* zinc-blende BP, -1.5% uniaxial strain along [110]: GGA-PBEsol ρ_calc 3.038 g cm⁻³, average nearest-neighbor distance 1.944 Å, d_min(P–first shell) 1.944 Å, first-shell P bond distance (max.) 1.956 Å, strain averaged over the two transverse directions 0.183 % [experiment: unstrained BP (cubic, F-43m): density = 2.97 g/cm³]